formula, system, functional, remark, "monolayer thickness (from the uncoated surface's top atom to the molecules', not counting H) [Å]"
adsorbate-free monoclinic HfO2(-111) surface, "ordered monolayer of the phosphonic acid C11H25O3P (R-PO(OH)2 → RPO3H* + H*, R = undecyl, H* on a surface anion), molecules packed at 2.29 per nm², 1 to a cell", rev-vdW-DF2, "this kind of calculation missed its lab check; protons moved, so the layer isn't quite the equation's product", 8.0
clean TiN(100), "ordered monolayer of the thiol C6H6S (R-SH → RS* + ½ H2, R = phenyl), molecules packed at 3.2 per nm², 2 to a cell", rev-vdW-DF2, this kind of calculation missed its lab check, 4.6
(111) face of bare silver, "ordered monolayer of the thiol C10H5F17S (R-SH → RS* + ½ H2, R = 1H,1H,2H,2H-perfluorodecyl), molecules packed at 3.47 per nm², 1 to a cell", rev-vdW-DF2, this kind of calculation missed its lab check; without the metal adatoms that real thiolates bind, 13.8
clean GaN(10-10), "ordered monolayer of the thiol C8H18S (R-SH → RS* + H*, R = octyl, H* on a surface anion), molecules packed at 4.06 per nm², 2 to a cell", rev-vdW-DF2, this kind of calculation missed its lab check, 9.2
adsorbate-free monoclinic ZrO2(-111) surface, "ordered monolayer of the amine C12H27N (R-NH2 → RNH2*, R = dodecyl), molecules packed at 4.51 per nm², 2 to a cell", rev-vdW-DF2, this kind of calculation missed its lab check, 13.3
clean Cu2O(111), "ordered monolayer of the phosphonic acid C12H11O3P (R-PO(OH)2 → RPO3H* + H*, R = biphenyl-4-yl, H* on a surface anion), molecules packed at 3.23 per nm², 1 to a cell", rev-vdW-DF2, this kind of calculation missed its lab check; a non-stoichiometric surface may be more stable; includes a rearrangement of the surface, 8.9
(111) face of bare platinum, "ordered monolayer of the thiol C18H38S (R-SH → RS* + ½ H2, R = octadecyl), molecules packed at 5 per nm², 1 to a cell", rev-vdW-DF2, this kind of calculation missed its lab check, 21.4
bare Cu(111), "ordered monolayer of the thiol C6H5F9S (R-SH → RS* + ½ H2, R = 1H,1H,2H,2H-perfluorohexyl), 3.64 molecules per nm², 2 per cell", rev-vdW-DF2, this kind of calculation missed its lab check; without the metal adatoms that real thiolates bind, 9.2
bare Au(111), "ordered monolayer of the thiol C6HF5S (R-SH → RS* + ½ H2, R = pentafluorophenyl), 2.75 molecules per nm², 1 per cell", rev-vdW-DF2, this kind of calculation missed its lab check; without the metal adatoms that real thiolates bind; without the herringbone reconstruction, 5.9
adsorbate-free monoclinic WO3(001) surface, "ordered monolayer of the thiol C8H18S (R-SH → RS* + H*, R = octyl, H* on a surface anion), molecules packed at 3.69 per nm², 2 to a cell", rev-vdW-DF2, "this kind of calculation missed its lab check; protons moved, so the layer isn't quite the equation's product", 7.3
bare α-Al2O3(0001) slab, "ordered monolayer of the carboxylic acid C12H24O3 (R-COOH → RCOO* + H*, R = 11-hydroxyundecyl, H* on a surface anion), molecules packed at 2.56 per nm², 1 to a cell", rev-vdW-DF2, this kind of calculation missed its lab check, 9.7
(0001) face of α-quartz (SiO2) carrying 9.7 geminal silanol groups per square nanometre, "ordered monolayer of the silanetriol C6H7F9O3Si (O-H* + R-Si(OH)3 → O-Si(OH)2R* + H2O, R = 1H,1H,2H,2H-perfluorohexyl), molecules packed at 2.44 per nm², 1 to a cell", rev-vdW-DF2, this kind of calculation missed its lab check; the silanes aren't cross-linked, 6.9
bare wurtzite ZnO(10-10), "ordered monolayer of the phosphonic acid C4H11O3P (R-PO(OH)2 → RPO3H* + H*, R = butyl, H* on a surface anion), 2.98 molecules per nm², 1 per cell", rev-vdW-DF2, this kind of calculation missed its lab check, 6.0
(111) face of bare nickel, "ordered monolayer of the thiol C2H6S (R-SH → RS* + ½ H2, R = ethyl), molecules packed at 3.85 per nm², 1 to a cell", rev-vdW-DF2, this kind of calculation missed its lab check, 3.4
(0001) face of bare ruthenium, "ordered monolayer of the sulfonic acid C8H18O3S (R-SO3H → RSO3* + ½ H2, R = octyl), molecules packed at 3.97 per nm², 1 to a cell", rev-vdW-DF2, this kind of calculation missed its lab check, 10.4
bare W(110), "ordered monolayer of the phosphonic acid C4H11O3P (R-PO(OH)2 → RPO3* + H2, R = butyl), 4.72 molecules per nm², 1 per cell", rev-vdW-DF2, this kind of calculation missed its lab check, 7.2